[HSE06 on r2SCAN geometries] amorphous indium gallium zinc oxide with an atomic ratio of In:Ga:Zn = 3:2:1, O atom (bonded to 3 In and 1 Ga; 2.57 Å from the defect) at an O vacancy with one H 6.8 Å away (charge +1; as H on metal; the missing O was bonded to 2 In, 1 Ga and 1 Zn; the metals nearest to the vacant site are Zn at 1.9 Å, In at 1.9 Å, Ga at 2.3 Å, In at 2.5 Å and In at 3.4 Å) (remark: such values missed their lab check; a learned potential made the glass; includes a lasting rearrangement of the glass): ¹⁷O C_Q = -3.54 MHz
[RPBE on rescaled r2SCAN geometries] W (Pm-3n, #223), Cl trapped at a vacancy, lowest-energy W site, Cl coordinated by 8 W (remark: not checked against measurements): binding energy of interstitial chlorine to the vacancy excluding ZPE (positive for attraction) = 5.25 eV, energy released when the vacancy captures an interstitial Cl atom (positive if exothermic, with r²SCAN zero-point correction) = 5.28 eV
[r²SCAN] chlorine-doped CdTe (F-43m) with a dopant concentration of 4.5×10²⁰ atoms/cm³ (3.12% of the tellurium replaced), neutral dopants in a periodic supercell, lattice constants fixed at the undoped r2SCAN+rVV10 values, without SOC (remark: not checked against measurements; the sampled k-points may miss some valleys): Fermi level position above the CBM (pristine host, same electron density, compensating jellium) = 1.006 eV
[HSE06] monoclinic ZrO2 (P21/c, #14), substitutional Sc on the Zr site (ScZr), charge +1, spin 1, about C1 symmetry, nucleus: O with 1 Sc at 2.19 Å and 2 Zr at 2.19 to 2.30 Å, 2.73 Å from the atom with the most spin (remark: a lower, rearranged state exists): ¹⁷O HFC principal value Aii (lowest in magnitude) = 28.5 MHz, ¹⁷O A-tensor eigenvalue of intermediate magnitude = 36.8 MHz, ¹⁷O HFC principal value Aii (greatest in magnitude) = -143 MHz, A_iso^core(¹⁷O) = 53.2 MHz
[optB88-vdW//rev-vdW-DF2] reaction Rh(MeCp)(chd)* → Rh(cyclo[C(CH2)CHCHCHCH])(chd)* + H* on Rh(211) precovered with 7.9 O per nm², 1.78 nm² cell, chd: 1,3-cyclohexadiene (remark: the same calculation in rev-vdW-DF2 missed its lab check on clean surfaces' barriers; the layer rearranges into a higher form than its reference, and a lower one may exist): transition-state energy relative to the gas-phase reactant = -0.72 eV
[PBE0-D3(BJ)//ωB97X-D3(BJ)] the gas-phase ligand exchange SnH3(CH3) + AlH3 → SnH4 + AlH2(CH3) (remark: not checked against measurements): ΔH_rxn at 298 K = -23.5 kJ mol⁻¹
[r²SCAN] NbN (Fm-3m), in compression along [110], other stresses relaxed (remark: in r2SCAN the structure is unstable, or nearly so, even before it's strained): bond distance r_Nb–N (bond stretched most by the load, compressive strain 6.5%) = 2.203 Å, bond distance r_Nb–N (bond stretched most by the load, compressive strain 7%) = 2.198 Å, bond distance r_Nb–N (bond stretched most by the load, compressive strain 8%) = 2.191 Å
[PW6B95-D3(BJ)//ωB97X-D3(BJ)] In(CH3)3 + TiCl4 → In(CH3)2Cl + Ti(CH3)Cl3 (gas-phase ligand exchange) (remark: not checked against measurements): ΔH_rxn at 298 K = -9.2 kJ mol⁻¹
[HSE06] α-Al2O3 (R-3c, #167), Ni at an interstitial site (Ni_i), charge +1, spin 1/2, about Ci symmetry, nucleus: O with 4 Al at 1.88 to 2.05 Å and 1 Ni at 2.01 Å, 2.01 Å from the atom with the most spin, mean of 4 alike: isotropic ¹⁷O HFCC = -29.3 MHz, anisotropic part b of the ¹⁷O hyperfine interaction (A∥ = a_iso + 2b) = -6.34 MHz, oxygen-17 quadrupole coupling constant (QCC) = 1.83 MHz, quadrupole asymmetry parameter = 0.16, local spin population from Voronoi analysis = 0.028 electrons, s-orbital spin population in the atom's PAW sphere = 0.003 electrons
[r2SCAN+rVV10] single adsorbed ruthenium atom on (111)-oriented gold strained 1.5% in biaxial tension (remark: not checked against measurements): adatom migration barrier for hopping in the most favourable direction = 0.106 eV, Ea (exchange mechanism, adatom with surface atom) = 0.713 eV
[LAK ΔSCF on r2SCAN geometries] amorphous indium gallium zinc oxide with an atomic ratio of In:Ga:Zn = 2:1:2, Ga atom (neighbours O at 1.80, 1.83, 1.86 and 1.89 Å; nearest metal Zn at 3.06 Å), quenched, defect-free, sample ID 7 (remark: not checked against measurements; a learned potential made the glass): Ga 2p chemical shift in binding energy, referenced to the average of all Ga sites in the defect-free film = 0.11 eV
[HSE06 on r2SCAN geometries] amorphous In-Ga oxide (In:Ga = 1:5), O atom (bonded to 3 Ga; 3.81 Å from the defect) at interstitial H (charge -1; as a hydroxyl; nearest metals Ga at 2.6 Å, In at 2.7 Å, Ga at 2.8 Å, Ga at 2.9 Å and Ga at 3.2 Å) (remark: such values missed their lab check; a learned potential made the glass; metals trap two of the electrons, and in HSE06 such forms are almost never as stable as charge +1; includes a lasting rearrangement of the glass): ¹⁷O C_Q = 4.67 MHz
[r2SCAN+rVV10] GaF3(01-12) surface with one added formula unit of GaF3, ligand transfer F* + Hhfac → hfac* + HF, which hands hfac to the added Ga atom (originally bonded to 6 F), 2.01 nm² supercell (remark: a surface atom is also pulled from its site): zero-point energy correction to the reaction energy, from separated reactants to separated products = -0.12 eV
[HSE06-D3(BJ)//r2SCAN+rVV10] otherwise H-covered diamond(110), reaction CH3* → CH2* + H* (decomposition of an adsorbed fragment; the group's H moves to a surface C atom that is bonded to its site) at two bonded surface atoms (C-CH3 and bare C), 1.07 nm² cell (remark: r2SCAN+rVV10 missed its lab check on barriers): reaction barrier = 1.71 eV, reverse activation energy = 1.73 eV
[binary-encounter-Bethe (BEB) theory on G0W0 levels//ωB97X-D3(BJ)] gaseous CH3Br, name: bromomethane (remark: not checked against measurements): total ionization cross section at an incident electron energy of 100 eV = 7.12 Å², total ionization cross section at an incident electron energy of 200 eV = 5.40 Å², total ionization cross section at an incident electron energy of 500 eV = 3.06 Å², total ionization cross section at an incident electron energy of 1000 eV = 1.82 Å²
[PBEsol ΔSCF on r2SCAN geometries] HfSiO4 (I41/amd), Si on Hf's site next to a vacancy of O, charge +2, atom: Si with 6 O at 1.82 to 1.89 Å and 1 Si at 2.66 Å, part of the defect (remark: such values missed their lab check; the frozen core may make Si's shifts 10 to 20% too large): Si 2p binding energy shift with respect to the pristine bulk = 2.61 eV
[DD-PBE0 on HSE06 geometries] Ge, substitutional Co (CoGe), at the measured lattice, charge 0, spin 1/2, about C3v symmetry, nucleus: Ge with 4 Ge at 2.44 to 2.45 Å, 6.17 Å from the atom with the most spin, mean of 3 alike (remark: may be spin-contaminated; the isotropic part lacks core polarization): a_iso(⁷³Ge) = -12.7 MHz, ⁷³Ge anisotropic hf coupling A_aniso (A∥ = A_iso + 2A_aniso) = -0.52 MHz
[r²SCAN] amorphous In-Ga oxide (In:Ga = 1:1), Ga atom (bonded to 5 O; 3.04 Å from the defect) at an O vacancy with one H 2.1 Å away (charge -1; as H on metal; the missing O was bonded to 2 In and 1 Ga; the metals nearest to the vacant site are Ga at 1.6 Å, In at 2.0 Å, In at 2.2 Å, In at 3.7 Å and Ga at 3.7 Å) (remark: not checked against measurements; a learned potential made the glass; it may ionize in a larger cell; metals trap two of the electrons, and in HSE06 such forms are almost never as stable as charge +1; without the cell's charged background, about 0.2 eV higher per unit of positive charge; with the core hole its sign may differ): initial-state contribution to the Ga 1s binding energy shift from the average over Ga atoms in the defect-free film = 0.07 eV, initial-state Ga 1s core-level binding energy shift relative to the same atom in the defect-free structure = -0.04 eV
[HSE06] anatase TiO2, substitutional Co on the Ti site (CoTi), charge -1, spin 2, about Cs symmetry, nucleus: Ti with 6 O at 1.87 to 2.00 Å, 3.78 Å from the atom with the most spin (remark: hardly checked against measurements for such a metal): ⁴⁷Ti isotropic hyperfine coupling constant = -0.88 MHz, A_dip(⁴⁷Ti) (A∥ = A_iso + 2A_dip) = -0.22 MHz
[r²SCAN] ZrO2 in the polar orthorhombic Pca2_1 structure with N substituted on 1.56% and F on 1.56% of the anion sites, homogeneous switching, Pca2_1 → Pbcm → Pca2_1 with O crossing the cation planes, stress-free Zr32O62NF cell (remark: the same calculation in r2SCAN+rVV10 missed its lab check; real films switch at far lower fields): theoretical intrinsic coercivity from the steepest slope of the polarization-reversal path, forward = 14.8 MV/cm, intrinsic coercive field from max. dE/dP along the path, backward switching = 14.6 MV/cm
[DD-r2SCAN] cubic BN, O–S complex (ON–SN), energetically preferred configuration in each charge state (remark: not checked against measurements): defect relaxation volume for q = 0 = 13.0 Å3, biaxial strain coefficient of the defect formation energy ((001) plane, tensile positive), lowest value over all orientations, charge state 0 = -627 meV/%, maximum dE_f/dε over defect orientations for biaxial tensile strain in the (001) plane, charge state 0 = -315 meV/%, strain derivative of the defect formation energy for uniaxial stress along [110] (tensile strain positive), charge state 0, minimum over defect orientations = -467 meV/%, strain derivative of the defect formation energy for uniaxial stress along [110] (tensile strain positive), charge state 0, maximum over defect orientations = -145 meV/%
[HISS] regular Zn atom (as a self-trapping site) near the interface of amorphous Al2O3 on amorphous InGaZn4O7, 3.5 Å into the amorphous InGaZn4O7 from interface 2, at a site bonded to 4 O, Fermi level at the VBM of amorphous InGaZn4O7 (remark: one site in one model; not checked against measurements): E_f(q = 0) relative to the neutral as-built site = 0.00 eV
[r²SCAN] TiSi (Pnma), interstitial Co (remark: not checked against measurements): solution energy of Co relative to bulk Co = 1.73 eV
[r²SCAN] a-InGaO (In:Ga = 2:1), O atom (bonded to 2 In and 1 Ga; 1.87 Å from the defect) at interstitial H (charge -1; as a hydroxyl; nearest metals In at 2.5 Å, Ga at 2.6 Å, In at 2.6 Å, In at 2.7 Å and In at 3.3 Å) (remark: such values missed their lab check; a learned potential made the glass; metals trap two of the electrons, and in HSE06 such forms are almost never as stable as charge +1): ¹⁷O C_Q = 5.16 MHz, η (EFG) = 0.27